Simulation summary

Formula  Space group  Case  Theory  Result
Ba3NiIr2O9  P63/mmc  -  r2SCAN+U  mean on site force constant (Ba) 82 N/m; mean on site force constant (Ni) 142 N/m; mean on site force constant (Ir) 617 N/m; mean on site force constant (O) 159 N/m
Mn3PS8  R-3m, #166  -  r2SCAN+rVV10  magnetic moment 0.00 μB/atom
MgNi2O4  I41/a, #88  -  r2SCAN+U  specific heat at 300 K 0.624 J/(g K)
Sr2CuO2Br2  I4/mmm, #139  300 K  r2SCAN+rVV10  lattice thermal conductivity 4.0 W/(m K); isotopically pure lattice thermal conductivity 4.1 W/(m K); lattice thermal conductivity in 100 nm grains 3.2 W/(m K); lattice thermal diffusivity 2.1 mm²/s; isochoric heat capacity 1.94 MJ/(m³ K); heat capacity weighted anharmonic linewidth percent of frequency 2.5
SrHfF6  P21/c, #14  -  r2SCAN  formation energy -4.17 eV/atom
Ca2ScAlSe5  Cmc21  -  r2SCAN  static dielectric constant 17.2
V2B3  Cmcm, #63  -  r2SCAN  thermal pressure at 300 K (a) 5.3 MPa/K; thermal pressure at 300 K (b) 4.2 MPa/K; thermal pressure at 300 K (c) 4.3 MPa/K
MnAlO(PO4)  P21/c  at 600 K  r2SCAN+U  median free path (heat carriers) 19 nm; median speed (heat carriers) 3.1 km/s; median lifetime (heat carriers) 5.3 ps